First-principles data

[r²SCAN+rVV10 on rescaled PBEsol geometries] Cu (copper) [Fm-3m], H adatom on the (100) surface, step-site H bonded to 2 step-edge Cu plus 1 step-bottom Cu, non-reconstructed (9 -1 1) slab, steps ∥ [011], 11.4 Å terraces, 7.6 Å of step per adsorbate (remark: not checked against measurements): E − E(most stable terrace site) = -0.06 eV